Simulation summary

compound & symmetry & case & functional & remark & isotropic ¹³C hyperfine coupling a [MHz] & axial ¹³C hyperfine coupling b (A∥ = a + 2b) [MHz] & net spin on the atom (in its Voronoi cell) [electrons] \\
\hline
4H-SiC & P6$_{3}$mc & Pt$_{\mathrm{Si}}$, 4H polytype, charge 0, spin 1, on the hexagonal site of Si, about Cs symmetry, nucleus: C with 3 Si at 1.85 to 1.86 Å and 1 Pt at 2.09 Å, 2.09 Å from the atom with the most spin & PBEsol on HSE06 geometries & the ground state is unsure & 17.3 & 8.93 & 0.232 \\